Calculated properties

Crystal & Symmetry & Case & Theory & Remark & Surface energy [J/m²] \\
\hline
SSc$_{2}$Te(11$\bar{2}$0) surface & P6$_{3}$/mmc & film thickness 7.6 Å & DFT-PBEsol & - & 1.06 \\
CuRh$_{5}$(010) surface & C2/m & film thickness 5.6 Å & MACE-MPA-0 (machine-learned potential) & - & 2.15 \\
Ag$_{2}$KRbTe$_{2}$(11$\bar{2}$0) surface & P$\bar{3}$m1 & film thickness 7.1 Å & SG4 & doubtful: it includes the strain energy of another functional's geometry & 0.32 \\
FeTa(110) surface & Pm$\bar{3}$m & film thickness 10.7 Å & DFT-r2SCAN & doubtful: it includes the strain energy of another functional's geometry & 2.78 \\
InSTi$_{2}$(11$\bar{2}$0) surface & R3m & film thickness 6.7 Å & PET-OMAD-S (machine-learned potential) & - & 1.25 \\
Ba$_{2}$O$_{6}$SeSr(110) surface & Fm$\bar{3}$m & film thickness 11.8 Å & r2SCAN+SOC & doubtful: it includes the strain energy of another functional's geometry & 1.20 \\
TaZn3 & P63/mmc & (0001) surface, 6.7 Å film & DFT-HSE06 & doubtful: it includes the strain energy of another functional's geometry & 1.97 \\
Nb3MoRu2 & Cmmm & (010) surface, 13.4 Å film & PET-OMat-S (machine-learned potential) & - & 2.05 \\